We ran PET-OMat-S (machine-learned potential) on monoclinic LiNaBi2Se4 in P2/m, monoclinic and found that its bulk modulus B is 35 GPa.

When tetragonal PuRh2Si2 in I4/mmm, tetragonal is calculated with HSE06 hybrid DFT (remark: not the ground state; doubtful: the cells may be in different spin or electronic states, so their differences needn't come from the stated change), the net spin moment is 1.06 Bohr magnetons per atom.

When monoclinic NiSbSe4 in C2/m, monoclinic is calculated with DFT (PBEsol), the near-Fermi-level density of states (DOS, window half-width ≈ 0.2 eV) is 0.617 states/eV per atom.

When tetragonal CoPd4Zn in P4/mmm, tetragonal is calculated with HSE06 hybrid DFT, the net spin moment is 0.48 Bohr magnetons per atom.

We ran DFT (PBEsol) on cubic KLaTi2O6 in Fm-3m, cubic and found that its mean atomic volume is 11.7 Å³ per atom.

We ran optPBE-vdW on RuNi3Cu3Al in R3m and found that its calculated E_g is 0.00 eV.

When NaLiCuF6 in P-31c is calculated with SevenNet-0 (machine-learned potential), the VRH shear modulus G is 13.66 GPa, the Hill-averaged Young's modulus is 35.80 GPa, the maximum zone-centre phonon frequency ω_max of the modelled cell is 461.3 cm⁻¹, the relative energy vs. P312 ordering is -3.128 meV atom⁻¹, the Poisson's ratio (Hill) is 0.310 and the longitudinal sound velocity v_l (polycrystalline) is 3.995 km s⁻¹.

When monoclinic La4H11F in Cm, monoclinic is calculated with r2SCAN meta-GGA, the mean atomic volume is 12.4 Å³ per atom.

We ran AM05 on rhombohedral In3B5P6As2 in R3m, rhombohedral and found that its near-Fermi-level density of states (DOS, window half-width ≈ 0.4 eV) is 0.209 states/eV per atom.

We ran TASK on trigonal TiMo2Si3C6 in P3m1, trigonal (remark: doubtful: the average over energy may be far from the value at the Fermi level itself, and can even change the other way) and found that its near-Fermi-level density of states (DOS, window half-width ≈ 0.4 eV) is 0.350 states/eV per atom.

We ran r2SCAN+D3(BJ) on C6H3F3 in C2/c and found that its calculated direct gap E_g,dir is 4.826 eV.

When cubic TaVW2 in Fm-3m, cubic is calculated with vdW-DF2, the bulk modulus B is 217 GPa.

When MgIr2O6 in Cmmm is calculated with DFT-LDA (remark: doubtful: it includes the strain energy of another functional's geometry), the formation energy from the elements is -1.67 eV per atom.

We ran r2SCAN meta-GGA on tetragonal HfAg in P4/nmm, tetragonal (sheared by +2.25% between the [100] and [001] axes) and found that its near-Fermi-level density of states (DOS, window half-width ≈ 0.2 eV) is 0.518 states/eV per atom, its average Fermi velocity is 4.766 10⁵ m/s, its strain energy is 2.310 meV atom⁻¹ and its shear stress σ_s is 1.703 GPa.

When AuVF6 in R-3 is calculated with WC (remark: without LO-TO splitting), the top zone-centre optical mode is 604 cm⁻¹.

We ran r2SCAN+rVV10 on tetragonal AgGa2PSe2 in I-4m2, tetragonal (remark: doubtful: it includes the strain energy of another functional's geometry) and found that its formation energy from the elements is -0.49 eV per atom.